DFT results

1. tetragonal ordered PtGe₀.₅Si₀.₅ (space group P4/mmm), on the lattice of Ru2GeSi: LDA (remark: doubtful) mean Fermi velocity 9.527 10⁵ m/s
2. wurtzite aluminum antimonide (space group P6₃mc), +4.5% shear strain between [1-100] and [0001]: PBEsol energy relative to the unstrained cell 4.141 meV/atom, shear stress 1.004 GPa